Ba₂Cu₂HfS₅ in C2/m, #12 by DFT-r2SCAN → compression modulus 60 GPa
CaLiGa₃ in I4̄m2, #119 by DFT-PBEsol → compression modulus 51 GPa
Ni3Cu in Pmmn by EAM (force field) → compression modulus 149 GPa
PbPtO₄ in P2/m, #10, on the lattice of SnPtO4 by DFT-PBEsol → compression modulus 205 GPa
Fe₆GaGe in P4/mmm, #123 by DFT-PBEsol → compression modulus 207 GPa
HfNbGaC in P-6m2, on the lattice of TiNbGaC by DFT-r2SCAN → compression modulus 246 GPa
NbCo₂NiSi₅ in P3m1, #156 by MACE-MPA-0 (machine-learned potential) → compression modulus 175 GPa
LuNi₄Ga₂Al in R3̄m, #166 by SevenNet-0 (machine-learned potential) → compression modulus 112 GPa